Computed values

Formula & Space group & Case & Theory & Remark & Result & measured \\
\hline
MnFe3In2 & Cmmm & - & r2SCAN meta-GGA & - & density 8.15 g/cm³; energy above competing phases 189 meV/atom; cohesive energy 3.51 eV/atom; states at Fermi level 0.49 per eV per atom & - \\
ScSi3 & Cmcm & B_{i} center & r2SCAN meta-GGA & with one Si atom pushed out of its site & volume that one added B atom takes up 1.7 Å³ & - \\
LaNi3Cu2 & P6/mmm & - & DFT (PBEsol) & - & volume 14.2 Å³/atom & - \\
HfTeSe4 & P2/m & - & vdW-DF-cx & - & formation energy -0.65 eV/atom & - \\
calcium monotelluride (CaTe) & F-43m & - & r2SCAN+rVV10 & - & density 3.19 g/cm³; cohesive energy 3.96 eV/atom & CaTe (B1, Fm-3m): density = 4.33 g/cm³; CaTe (Fm-3m): cohesive energy = 662 kJ/mol (heats of formation) \\
Ag2ZnSiSe4 & I-4 & (110) slab & r2SCAN meta-GGA & - & surface energy 0.46 J/m2 & - \\
NaCuZnGa3 & C2/m & - & r2SCAN meta-GGA & - & volume 17.8 Å³/atom & - \\
PdV2O6 & C2/c & - & r2SCAN meta-GGA & - & bulk modulus 59 GPa & - \\